DFT results

Q: What does r²SCAN+rVV10 give for the reaction NH2* + CF3COOH → O2CCF3* + NH3 on a-Si3N4 with 4.3 NH2/nm² and 4.3 NH/nm² (surface cell area 1.16 nm²) (remark: not checked against measurements; its edge-sharing tetrahedra may be unusually reactive; one patch of a glass that a learned potential made; the slab has a lower form)?
A: The reaction energy (from the separated reactants to the adsorbed products) is -1.30 eV, the reaction energy (from the separated reactants to the separated products) is -0.80 eV and the desorption energy of the gaseous product is 0.50 eV.

Task: estimate the r²SCAN+rVV10//rev-vdW-DF2 result for CH2CH* → CH2* + CH* on Ir(111) (remark: not checked against measurements).
Answer: reaction energy (each species adsorbed separately) -0.34 eV

Q: What does rev-vdW-DF2 give for the conversion of cyclo[C(CHCH2)CHCHCHCH]* to cyclo[C(CHCH2)CCHCHCH]* + H* over IrSi(011) (Si-terminated, axes chosen so that b < a < c) (remark: not checked against measurements)?
A: The reaction energy (each species adsorbed separately) is 0.02 eV.

Q: What does RPBE//rev-vdW-DF2 give for the reaction Si2* → 2 Si* on Ru(10-15) (remark: not checked against measurements; an adsorbate's atoms are at most weakly bonded to each other)?
A: The reaction energy (each species adsorbed separately) is -0.23 eV.

Q: What does rev-vdW-DF2 give for the bond scission of adsorbed CH3O that gives CH3* and O* on copper (111) (remark: not checked against measurements)?
A: The reaction energy (each species adsorbed separately) is 0.60 eV.

Task: estimate the rev-vdW-DF2 result for AlH3Br* → AlH3* + Br* on the Al-terminated Al3Ta(110) surface (remark: this method puts whole depositions too far uphill).
Answer: reaction energy (each species adsorbed separately) -0.08 eV

Task: estimate the rev-vdW-DF2//r²SCAN+rVV10 result for the reaction MoCl5 → MoCl4* + Cl* at a full inhibitor layer of ethanol (bound by EtOH + OH* → C2H5O* + H2O; 4.7 per nm²) on a-Ta2O5 with a surface OH coverage of 4.7 per nm² (surface cell area 1.27 nm²) (remark: not checked against measurements; in the adsorbed product the ligand only bridges to the surface; one patch of a glass that a learned potential made; the slab has a lower form).
Answer: reaction energy (from the separated reactants to the adsorbed products) 0.04 eV

Q: What does optB88-vdW//rev-vdW-DF2 give for the dissociation of adsorbed Al(N(CH3)2)I into adsorbed AlI and N(CH3)2 on Al-terminated Al3Ti(110) (remark: this method puts whole depositions too far uphill)?
A: The reaction energy (each species adsorbed separately) is 0.47 eV.

Task: estimate the RPBE//rev-vdW-DF2 result for the reaction TaCpN* → TaN* + (Cp)* on N-terminated ε-TaN(10-11) (remark: this method puts whole depositions too far uphill).
Answer: reaction energy (each species adsorbed separately) 1.16 eV

Q: What does rev-vdW-DF2 give for *CoH(PF3)4 → *Co(PF3)4 + *H on the Al/Co-terminated CoAl(110) facet (remark: this method puts whole depositions too far uphill)?
A: The reaction energy (each species adsorbed separately) is -1.80 eV.

Q: What does rev-vdW-DF2 give for the fragmentation of adsorbed Al(C2H5)Cl into AlCl and C2H5 adspecies on Al-terminated RuAl(100) (remark: this method puts whole depositions too far uphill)?
A: The reaction energy (each species adsorbed separately) is 0.27 eV.

Task: estimate the r²SCAN+rVV10//rev-vdW-DF2 result for the fragmentation of adsorbed CH3C(CH3)NCHCH into CH3CCH3 and CHCHN adspecies on Si-terminated NiSi2(111) (remark: not checked against measurements).
Answer: reaction energy (each species adsorbed separately) 0.42 eV

Task: estimate the r²SCAN+rVV10//rev-vdW-DF2 result for SiClCH3* → CH3* + SiCl* on the Si-terminated (10-11) surface of hexagonal MoSi2 (remark: not checked against measurements).
Answer: reaction energy (each species adsorbed separately) -0.24 eV

Task: estimate the rev-vdW-DF2 result for MoO(NH)(OH)* → MoO2(NH)* + H* on the Mo/N-terminated β-Mo2N(001) surface (remark: this method puts whole depositions too far uphill).
Answer: reaction energy (each species adsorbed separately) -0.57 eV

Task: estimate the RPBE//r²SCAN+rVV10 result for the reaction Ru(dmbd)(CO)3 → C9H9O3Ru* + H* (by C-H scission, on the surface's metal atoms; Ru(dmbd)(CO)3 = tricarbonyl(2,3-dimethylbutadiene)ruthenium) on Mo(110) with a (2×1) array of threefold-coordinated O adatoms at a coverage of 0.5 ML (surface cell area 1.12 nm²) (remark: not checked against measurements).
Answer: reaction energy (from the separated reactants to the adsorbed products) 2.21 eV

Task: estimate the rev-vdW-DF2//r²SCAN+rVV10 result for the reaction O-H* + MoCl5 → O-MoCl4* + HCl at a full inhibitor layer of (dimethylamino)trimethylsilane (bound by SiMe3(NMe2) + H* → SiC3H9* + C2H7N; 2.5 per nm²), less one molecule per cell, on amorphous Si2N2O with 1.7 NH2, 3.4 OH and 3.4 NH per nm² (1.18 nm² cell) (remark: not checked against measurements; its edge-sharing tetrahedra may be unusually reactive; one patch of a glass that a learned potential made; the slab has a lower form).
Answer: reaction energy (from the separated reactants to the adsorbed products) -1.15 eV and reaction energy (from the separated reactants to the separated products) -0.77 eV

Task: estimate the rev-vdW-DF2 result for *Co(CH2CHCH2)(CO)3 + *O → *Co(CH2CHCH)(CO)3 + *OH on Co(0001) (remark: this method puts whole depositions too far uphill).
Answer: reaction energy (each species adsorbed separately) -0.23 eV

Task: estimate the ωB97M-V//r²SCAN+rVV10 result for the reaction [C6H13S]* + HfCp(NMe2)3 → NMe2* + [C6H13S]Hf(C5H5)(NMe2)2 (HfCp(NMe2)3 = (cyclopentadienyl)tris(dimethylamido)hafnium) at a full inhibitor layer of hexanethiol (bound by HexSH + OH* → C6H13S* + H2O; 4.2 per nm²) on a-HfO2 with a surface OH coverage of 6.7 per nm² (surface cell area 1.19 nm²) (remark: not checked against measurements; one patch of a glass that a learned potential made; other bonds change too; the separated products may be too high).
Answer: reaction energy (from the separated reactants to the separated products) 1.03 eV

Task: estimate the RPBE//r²SCAN+rVV10 result for the reaction CH3* + H* → CH4(g) (recombinative desorption) at a threefold atom at the trench's edge and the dimer atom that it bears (Ga-CH3 and As-H) on otherwise clean GaAs(001)-β2(2×4) surface (2.55 nm² supercell) (remark: not checked against measurements; the surface rearranged as it relaxed).
Answer: reaction energy (to the separated products) -0.53 eV, reaction energy (to the adsorbed products, before desorption) -0.39 eV and desorption energy of the gaseous product -0.15 eV

Q: What does HSE06-D3(BJ)//r²SCAN+rVV10 give for the reaction O-H* + Ru(dmpd)2 → O-Ru(dmpd)* + Hdmpd (Ru(dmpd)2 = bis(2,4-dimethylpentadienyl)ruthenium) at a full inhibitor layer of acetic acid (bound by AcOH + OH* → C2H3O2* + H2O; 3.4 per nm²) on a-SiO2 with a surface OH coverage of 4.1 per nm² (surface cell area 1.45 nm²) (remark: not checked against measurements; one patch of a glass that a learned potential made; the slab has a lower form)?
A: The reaction energy (from the separated reactants to the adsorbed products) is 0.42 eV and the reaction energy (from the separated reactants to the separated products) is 0.59 eV.

Q: What does rev-vdW-DF2//r²SCAN+rVV10 give for the reaction MoO2Cl2 → MoO2Cl* + Cl* at a full inhibitor layer of thiophene (bound by thiophene → C4H3S* + ½ H2; 3.9 per nm²) on clean TiN(100) surface (surface cell area 1.78 nm²) (remark: not checked against measurements; its electronic state is in doubt; other bonds change too)?
A: The reaction energy (from the separated reactants to the adsorbed products) is -1.61 eV.

Q: What does optB88-vdW//rev-vdW-DF2 give for cyclo[CH(O)CH2CHCHCHCH]* + O* → cyclo[CH(O)CHCHCHCHCH]* + OH* on Rh(111) (remark: not checked against measurements)?
A: The reaction energy (each species adsorbed separately) is -0.18 eV.

Q: What does r²SCAN+rVV10 give for the reaction H* + H* → H2(g) (recombinative desorption) at the two atoms of one dimer (Ge-H and Ge-H) on H-covered Si(001)-2×1, with its top three layers of Ge (2.36 nm² supercell) (remark: not checked against measurements; other bonds change too; the surface rearranged as it relaxed)?
A: The reaction energy (to the separated products) is 1.40 eV, the reaction energy (to the adsorbed products, before desorption) is 1.34 eV and the desorption energy of the gaseous product is 0.06 eV.

Q: What does optB88-vdW//rev-vdW-DF2 give for Al(N(CH3)2)Cl* → AlCl* + N(CH3)2* on the Al-terminated γ-TiAl(110) surface (remark: this method puts whole depositions too far uphill)?
A: The reaction energy (each species adsorbed separately) is 0.43 eV.